First-principles data

Task: estimate the r2SCAN+rVV10//rev-vdW-DF2 result for adsorbed Ir(PF$_{3}$)$_{4}$ on Ir(111) with preadsorbed P at 5.0 atoms/nm² (periodic surface cell of 1.61 square nanometres) (remark: the same calculation in rev-vdW-DF2 missed its lab check on clean surfaces).
Answer: formation energy (against Ir(s), HF(g), PH3(g) and H2(g)) -9.63 eV

Q: What does HSE06 give for a vacant Si site near the boundary between HfO$_{2}$ and a Si(001) substrate (1.6 Å into the Si from interface 2, the lower (001) face of Si against HfO2, at a site bonded to 4 Si, Fermi level at the VBM of Si, against Si) (remark: one site in one model; the defect moves or rebonds away from this site; includes a wider rearrangement of the stack; not converged with the cell's size; not checked against measurements)?
A: The formation energy (charge +2) is 1.13 eV and the formation energy (charge +1) is 1.47 eV.

Task: estimate the RPBE//rev-vdW-DF2 result for atomic Zr adsorbed on Al-terminated D023-ZrAl3(110) (remark: the same calculation in rev-vdW-DF2 missed its lab check).
Answer: formation energy (against Zr(s)) 0.34 eV

Q: What does r2SCAN+rVV10//rev-vdW-DF2 give for atomic H adsorbed on Mo(110) precovered with 1.1 PhMe per nm² (1.75 nm² cell) (remark: the same calculation in rev-vdW-DF2 missed its lab check on clean surfaces)?
A: The formation energy (against H2(g)) is -0.82 eV.